At the HSE06 level, v_Hf in Ba2Hf3O8 (barium hafnium oxide) (C2/m, No. 12) (site 4h at 0 0.26 0.5) (remark: further charges may be stable) shows a (4+/3+) thermodynamic transition level above the valence band edge of 0.16 eV, a (4+/3+) thermodynamic transition level below the conduction band edge of 5.54 eV, a (3+/2+) thermodynamic transition level above the valence band edge of 0.65 eV, a (3+/2+) thermodynamic transition level below the conduction band edge of 5.05 eV, a (2+/1+) thermodynamic transition level above the valence band edge of 1.24 eV and a (2+/1+) thermodynamic transition level below the conduction band edge of 4.46 eV.
According to HSE06, La_Ca in SrCaSi (strontium calcium silicide) (Pnma, No. 62) (remark: further charges may be stable) has a (1+/0) thermodynamic transition level above the valence band edge of 0.86 eV and a (1+/0) thermodynamic transition level below the conduction band edge of 0.00 eV.
According to DD-RSH-CAM, S on O's site in ZrO2 (Pca21) (site 4a at 0.13 0.43 0.36) has a (4+/2+) thermodynamic transition level above the valence band edge of 2.17 eV, a (4+/2+) thermodynamic transition level below the conduction band edge of 4.27 eV, a (2+/0) thermodynamic transition level above the valence band edge of 2.67 eV, a (2+/0) thermodynamic transition level below the conduction band edge of 3.78 eV, a (0/1−) thermodynamic transition level above the valence band edge of 5.86 eV and a (0/1−) thermodynamic transition level below the conduction band edge of 0.58 eV.
According to r²SCAN+rVV10 with HSE06 band edges, N_S in wurtzite CdS (P63mc, No. 186) has a (0/1−) thermodynamic transition level above the valence band edge of 0.64 eV and a (0/1−) thermodynamic transition level below the conduction band edge of 1.59 eV.
According to HSE06, B_C-P_Si in 4H-SiC has a (1+/0) thermodynamic transition level above the valence band edge of 0.11 eV and a (1+/0) thermodynamic transition level below the conduction band edge of 3.03 eV.
According to r²SCAN+rVV10 with HSE06 band edges, Sb on Te's site in Cu3TaTe4 (P-43m) has a (0/1−) thermodynamic transition level above the valence band edge of 0.27 eV and a (0/1−) thermodynamic transition level below the conduction band edge of 1.45 eV.
At the DD-RSH-CAM level, O vacancy in BaSi4O9 (P321) (site 6g at 0.11 0.79 0.33) shows a (2+/0) thermodynamic transition level above the valence band edge of 5.32 eV, a (2+/0) thermodynamic transition level below the conduction band edge of 3.39 eV, a (0/1−) thermodynamic transition level above the valence band edge of 7.67 eV, a (0/1−) thermodynamic transition level below the conduction band edge of 1.04 eV, a (1−/2−) thermodynamic transition level above the valence band edge of 7.93 eV and a (1−/2−) thermodynamic transition level below the conduction band edge of 0.78 eV.
According to HSE06, v_F in Ba2BN2F (Pnma, No. 62) has a (1+/0) thermodynamic transition level above the valence band edge of 2.36 eV, a (1+/0) thermodynamic transition level below the conduction band edge of 1.33 eV, a (0/1−) thermodynamic transition level above the valence band edge of 3.57 eV and a (0/1−) thermodynamic transition level below the conduction band edge of 0.12 eV.
At the r²SCAN with HSE06 band edges level, Zr_Bi in Bi14O36Se5 (C2, No. 5) (site 4c at 0.03 0.0 0.32) shows a (1+/1−) thermodynamic transition level above the valence band edge of 2.05 eV and a (1+/1−) thermodynamic transition level below the conduction band edge of 1.81 eV.
At the HSE06 level, v_Li in LiNbO2 (lithium niobium oxide) (R3m, No. 160) shows a (0/1−) thermodynamic transition level above the valence band edge of 0.05 eV and a (0/1−) thermodynamic transition level below the conduction band edge of 2.40 eV.
At the r²SCAN with HSE06 band edges level, O_i in double perovskite PtMgLa2O6 (remark: further charges may be stable) shows a (0/2−) thermodynamic transition level above the valence band edge of 2.19 eV and a (0/2−) thermodynamic transition level below the conduction band edge of 1.71 eV.
At the r2SCAN level, N on O's site next to S on O's site in alpha-quartz SiO2 (P3221) shows a (1+/0) thermodynamic transition level above the valence band edge of 2.07 eV and a (0/1−) thermodynamic transition level above the valence band edge of 2.92 eV.
According to r²SCAN with HSE06 band edges, F_O in GaCuOS (P21/c, No. 14) has a (1+/1−) thermodynamic transition level above the valence band edge of 0.76 eV and a (1+/1−) thermodynamic transition level below the conduction band edge of 0.57 eV.
According to HSE06, interstitial Ga in CaGa2O4 (Pna21) (remark: further charges may be stable) has a (3+/1+) thermodynamic transition level above the valence band edge of 3.41 eV, a (3+/1+) thermodynamic transition level below the conduction band edge of 1.46 eV, a (1+/0) thermodynamic transition level above the valence band edge of 4.83 eV and a (1+/0) thermodynamic transition level below the conduction band edge of 0.04 eV.
According to r²SCAN+rVV10 with HSE06 band edges, Ba_Cs in CsNaTe (cesium sodium telluride) (P4/nmm, No. 129) has a (1+/0) thermodynamic transition level above the valence band edge of 2.84 eV and a (1+/0) thermodynamic transition level below the conduction band edge of 0.06 eV.
According to HSE06, v_Ag in wurtzite-stannite ZnAg2SiS4 (remark: further charges may be stable) has a (1+/1−) thermodynamic transition level above the valence band edge of 0.16 eV and a (1+/1−) thermodynamic transition level below the conduction band edge of 2.38 eV.
At the r²SCAN+rVV10 with HSE06 band edges level, Sr_Ag in ordered AgAlTe0.5Se1.5 (C2, No. 5) shows a (1+/0) thermodynamic transition level above the valence band edge of 2.16 eV and a (1+/0) thermodynamic transition level below the conduction band edge of 0.03 eV.
According to HSE06, v_Cd in GaCdAsS (R3m, No. 160) (remark: further charges may be stable) has a (1−/2−) thermodynamic transition level above the valence band edge of 0.74 eV and a (1−/2−) thermodynamic transition level below the conduction band edge of 0.65 eV.
According to r²SCAN with HSE06 band edges, O_i in CaY2O4 (calcium yttrium oxide) (Cmcm, No. 63) has a (1+/0) thermodynamic transition level above the valence band edge of 0.86 eV, a (1+/0) thermodynamic transition level below the conduction band edge of 3.86 eV, a (0/2−) thermodynamic transition level above the valence band edge of 2.76 eV and a (0/2−) thermodynamic transition level below the conduction band edge of 1.97 eV.
At the HSE06 level, Al_Si in CdSiAsP (Cc, No. 9) shows a (0/1−) thermodynamic transition level above the valence band edge of 0.02 eV and a (0/1−) thermodynamic transition level below the conduction band edge of 1.79 eV.
According to r2SCAN, a vacancy of Al next to interstitial H in rhombohedral LaAlO3 (R-3c) (remark: at or just beyond a band edge in HSE06) has a (2−/4−) thermodynamic transition level above the valence band edge of 4.68 eV.
At the r²SCAN with HSE06 band edges level, Zn_Si in orthorhombic ZnSiN2 (remark: further charges may be stable) shows a (3+/2+) thermodynamic transition level above the valence band edge of 0.09 eV, a (3+/2+) thermodynamic transition level below the conduction band edge of 4.76 eV, a (1−/2−) thermodynamic transition level above the valence band edge of 2.02 eV and a (1−/2−) thermodynamic transition level below the conduction band edge of 2.83 eV.
At the r2SCAN level, Au_Si-P_Si in Si shows a (1+/0) thermodynamic transition level above the valence band edge of 0.14 eV and a (0/1−) thermodynamic transition level above the valence band edge of 0.62 eV.
At the HSE06 level, v_As in K2LiInAs2 (potassium lithium indium arsenide) (Cmce, No. 64) (site 8f at 0 0.1 0.23) (remark: further charges may be stable) shows a (1+/0) thermodynamic transition level above the valence band edge of 1.17 eV, a (1+/0) thermodynamic transition level below the conduction band edge of 0.25 eV, a (0/1−) thermodynamic transition level above the valence band edge of 1.30 eV and a (0/1−) thermodynamic transition level below the conduction band edge of 0.12 eV.
At the HSE06 level, Al_Si-Ge_Si in β-Si3N4 shows a (0/1−) thermodynamic transition level above the valence band edge of 0.59 eV and a (0/1−) thermodynamic transition level below the conduction band edge of 5.19 eV.
According to r²SCAN with HSE06 band edges, N on O's site in AgAuO2 (P21/c) has a (0/1−) thermodynamic transition level above the valence band edge of 1.36 eV and a (0/1−) thermodynamic transition level below the conduction band edge of 0.45 eV.
At the DD-RSH-CAM level, Pd_i in monoclinic HfO2 shows a (4+/3+) thermodynamic transition level above the valence band edge of 0.46 eV, a (4+/3+) thermodynamic transition level below the conduction band edge of 6.41 eV, a (3+/2+) thermodynamic transition level above the valence band edge of 0.74 eV, a (3+/2+) thermodynamic transition level below the conduction band edge of 6.12 eV, a (2+/1+) thermodynamic transition level above the valence band edge of 3.53 eV and a (2+/1+) thermodynamic transition level below the conduction band edge of 3.34 eV.
At the HSE06 level, interstitial Bi in BiTeI (P21/m) (remark: further charges may be stable; From another starting structure this defect rearranged the whole cell, so a lower form exists, its energies are upper limits, and its levels may be wrong) shows a (3+/1−) thermodynamic transition level above the valence band edge of 1.21 eV and a (3+/1−) thermodynamic transition level below the conduction band edge of 0.52 eV.
According to r²SCAN with HSE06 band edges, N_O in dolomite-type MgSnB2O6 has a (0/1−) thermodynamic transition level above the valence band edge of 3.32 eV and a (0/1−) thermodynamic transition level below the conduction band edge of 2.52 eV.
According to r²SCAN+rVV10 with HSE06 band edges, Ca_Li in Li2HPO3·H2O (P21/c, No. 14) (site 4e at 0.19 0.68 0.61) has a (1+/1−) thermodynamic transition level above the valence band edge of 5.51 eV and a (1+/1−) thermodynamic transition level below the conduction band edge of 2.40 eV.
According to HSE06, S_Al in CuAu-ordered AlCuS2 has a (0/1−) thermodynamic transition level above the valence band edge of 0.83 eV, a (0/1−) thermodynamic transition level below the conduction band edge of 1.93 eV, a (1−/2−) thermodynamic transition level above the valence band edge of 1.50 eV, a (1−/2−) thermodynamic transition level below the conduction band edge of 1.26 eV, a (2−/3−) thermodynamic transition level above the valence band edge of 2.32 eV and a (2−/3−) thermodynamic transition level below the conduction band edge of 0.43 eV.
At the r²SCAN with HSE06 band edges level, As_i in CaZn2As2 (calcium zinc arsenide) (P-3m1, No. 164) shows a (1+/0) thermodynamic transition level above the valence band edge of 0.07 eV, a (1+/0) thermodynamic transition level below the conduction band edge of 1.21 eV, a (0/1−) thermodynamic transition level above the valence band edge of 0.26 eV and a (0/1−) thermodynamic transition level below the conduction band edge of 1.02 eV.